[transition-state theory on HSE06-D3(BJ)//r2SCAN+rVV10 with a ωB97M-V cluster correction] hydroxylated α-cristobalite SiO2(101) (single silanols, 4.9 OH/nm²), reaction O-H* + NbCl5 → O-NbCl4* + HCl (first ligand exchange), lateral cell size 1.63 nm² (remark: r2SCAN+rVV10 missed its lab check on barriers): log10 of the rate of crossing the barrier in s⁻¹ (from the gas at 1 Torr, per free site, 400 °C) = 4.2, log10 of the rate constant of crossing the barrier in s⁻¹ (from the adsorbed state, 100 °C) = 5.5, log10 of the rate constant of crossing the barrier in s⁻¹ (from the adsorbed state, 200 °C) = 7.0, log10 of the rate constant of crossing the barrier in s⁻¹ (from the adsorbed state, 300 °C) = 8.0, log10 of the rate constant of crossing the barrier in s⁻¹ (from the adsorbed state, 400 °C) = 8.6
[transition-state theory on rev-vdW-DF2//r2SCAN+rVV10] stepped H-covered Si(001)-(2×1) with SB steps of the rebonded type, reaction SnH4(g) + H* → SnH3* + H2(g) (exchange with a surface group; the two bonds swap partners) at a surface Si atom that is rebonded to a step, lateral cell area of 4.73 nm² (remark: not checked against measurements; a lower path may exist): log10 of the rate of crossing the barrier in s⁻¹ (from the gas at 1 Torr, per free site, 400 °C) = -10.8, log10 of the rate of crossing the barrier in s⁻¹ (from the gas at 1 Torr, per free site, 600 °C) = -7.4, log10 of the rate of crossing the barrier in s⁻¹ (from the gas at 1 Torr, per free site, 800 °C) = -5.3, log10 of the rate of crossing the barrier in s⁻¹ (from the gas at 1 Torr, per free site, 1000 °C) = -3.8, log10 of the rate constant of crossing the barrier in s⁻¹ (from the adsorbed state, 400 °C) = -2.9